Simulation summary

When BGa2In2N5 (Imm2) is calculated with MACE-MPA-0 (machine-learned potential) (remark: without LO-TO splitting), the maximum zone-center phonon frequency (no LO-TO splitting) is 885 cm⁻¹. We ran WC+SOC on BaCaPI (R3m) and found that its electron effective mass is 0.48 m_0. We ran HSE06 on YGaAl2N4 (Pmm2) (+3.6% uniaxial strain along [010]) and found that its calculated E_gap is 3.2 eV. We ran HSE06 on AsBi2InO16Ta4 (P1) (remark: doubtful: it includes the strain energy of another functional's geometry) and found that its mixing enthalpy with respect to P-1 InBiTa2O8 and P-1 BiAsTa2O8 is 10.08 meV atom⁻¹. We ran GGA-PBEsol on AuZn3 (Pm-3m) (on the lattice of AuNi3) and found that its lowest optical phonon frequency at Γ (imaginary shown as negative) is 134.8 cm⁻¹. We ran r²SCAN on TiAuZnGa (Pmmm) and found that its electron-phonon coupling strength λ is 0.309 and its electron mean free path (EMFP) at 300 K is 7.629 nm. We ran rMS-RPBEl on TaMoN2 (Pmn21) and found that its calculated E_gap is 0.0 eV. We ran SevenNet-0 (machine-learned potential) on AsBr2Ca3F (P4/mmm) and found that its compression modulus is 38 GPa.